DFT results

Calculations on Be4SeTe3 (P-4m2) (at 4 GPa) with r2SCAN meta-GGA yield a lowest ω_opt(Γ) (< 0 if imaginary) of 80.94 1/cm, a lattice thermal conductivity (κxx + κyy + κzz)/3 at 300 K of 54.22 W/m-K, a phonon thermal conductivity perpendicular to the c-axis at 300 K of 59.30 W/m-K, a phonon thermal conductivity along the c-axis at 300 K of 44.04 W/m-K and a Tr(κL)/3 at 300 K with zero isotopic mass variance of 82.98 W/m-K.
Calculations on Pt2Ag2Zn (I4/mmm) with r2SCAN meta-GGA yield a theoretical density of 14.35 g/cc, an average nearest-neighbour interatomic distance of 2.721 Å, a length of lattice vector a of 2.864 Å, a c-axis lattice parameter of 18.94 Å and a mean distance between the platinum site and the 13 closest atoms of 2.829 Å.
With HSEsol, we obtain for Ti4Zr4BiSb3 (Amm2) a cell volume per atom of 20.5 A^3/atom.
With DFT (PBEsol), we obtain for ZnTeO4 (P2/c) (at 12 GPa) a cell volume per atom of 10.4 A^3/atom.